First-principles data

Ag3Pd4Mg [#139] / r2SCAN / electrons per atom (filled shells, Pd 4d): 9.6 / band centre from the Fermi level (filled shells, Pd 4d): -2.11 eV / electrons per atom (filled shells, Ag 4d): 9.8 / band centre from the Fermi level (filled shells, Ag 4d): -4.36 eV
ordered BeI1.5Cl0.5 [#8] / r2SCAN+rVV10 shifted to the HSE06 gap / refractive index at long wavelengths: 1.89 / electronic permittivity: 3.59 / refractive index at 589 nm: 1.94 / birefringence at long wavelengths: 0.078 / birefringence at 589 nm: 0.085 / Abbe number: 30